DFT results

HfNiSi3 (Cmmm)
functional: HISS
DOS within ~0.2 eV of EF: 0.153 states/eV per atom

Pt8Te (001) surface (I4/mmm), thickness t = 4.0 Å
functional: mBEEF
remark: doubtful
DOS within ~0.2 eV of EF: 1.266 states/eV per atom

ZrNiCuSi2 (100) surface (I-4m2), thickness t = 3.7 Å
functional: DFT-LDA
DOS within ~0.2 eV of EF: 0.549 states/eV per atom

Sc3NiZn2 (Cmmm)
functional: HISS
DOS within ~0.2 eV of EF: 0.492 states/eV per atom

NbWB (Cmcm), (001) surface, 6.3 Å film
functional: r2SCAN meta-GGA
DOS within ~0.2 eV of EF: 0.482 states/eV per atom

La2PdCuO6, (11-20)-cut slab, around 8 Å in thickness
functional: MGGAC
DOS within ~0.2 eV of EF: 0.179 states/eV per atom
DOS spin polarization near EF: 14.08 %
maximum spin magnetic moment on a single atom: 0.403 μB

MgNi2Si2 (100) surface (I4/mmm), thickness t = 5.7 Å
functional: HSE06 hybrid DFT
DOS within ~0.2 eV of EF: 0.370 states/eV per atom

Sc3RhNi2 (110) surface (P4/mmm), thickness t = 4.4 Å
functional: r²SCAN+rVV10
remark: doubtful
DOS within ~0.2 eV of EF: 0.691 states/eV per atom

Pt3Ag (11-20) surface (R-3m), thickness t = 8.3 Å
functional: r²SCAN+SOC
DOS within ~0.2 eV of EF: 1.273 states/eV per atom

NiCu2Zn3 (P-3m1), (10-10) surface, 10.6 Å film
functional: r²SCAN+rVV10
remark: doubtful
DOS within ~0.2 eV of EF: 0.363 states/eV per atom

molybdenum monoboride (MoB), (100)-cut slab, ~8 Å thick, outermost Mo replaced by W
functional: HSE06 hybrid DFT
DOS within ~0.2 eV of EF: 0.391 states/eV per atom

Sc3PdGa2 (P4/mmm)
functional: HISS
DOS within ~0.2 eV of EF: 0.300 states/eV per atom

Fe3Ga2 (10-11) surface (R-3m), thickness t = 13.5 Å
functional: BLYP
DOS within ~0.2 eV of EF: 0.741 states/eV per atom
DOS spin polarization near EF: -29.36 %
maximum spin magnetic moment on a single atom: 2.664 μB

VWSn (I4/mmm), (110) surface, 6.7 Å film
functional: HISS
DOS within ~0.2 eV of EF: 0.347 states/eV per atom
DOS spin polarization near EF: -10.89 %
maximum spin magnetic moment on a single atom: 2.252 μB

V3Mo4 (I4/mmm)
functional: GGA-PBEsol
DOS within ~0.2 eV of EF: 0.582 states/eV per atom
Voigt–Reuss–Hill shear modulus: 89.15 GPa
Young's modulus (Voigt–Reuss–Hill average): 238.9 GPa
C11: 438.2 GPa
C12: 148.0 GPa
C13: 158.2 GPa

MgLa2Y (I-4m2), (100) surface, 9.9 Å film
functional: HSE06 hybrid DFT
DOS within ~0.2 eV of EF: 1.154 states/eV per atom